Simulation summary

Within rev-vdW-DF2, an ordered monolayer of the thiol C6H5F9S (R-SH → RS* + H*, R = 1H,1H,2H,2H-perfluorohexyl, H* on a surface anion) on rutile SnO2, clean (110) surface (Γ = 2.33 molecules nm⁻², 1/cell) (remark: this kind of calculation missed its lab check; sensitive to the slab's thickness) is found to have a monolayer thickness (from the uncoated surface's top atom to the molecules', not counting H) of 6.1 Å.
An ordered monolayer of the phosphonic acid C4H11O3P (R-PO(OH)2 → RPO3* + H2, R = butyl) on clean Au(111) (Γ = 3.92 molecules nm⁻², 2/cell) was studied in rev-vdW-DF2 (remark: this kind of calculation missed its lab check; without the herringbone reconstruction), where its monolayer thickness (from the uncoated surface's top atom to the molecules', not counting H) equals 6.7 Å.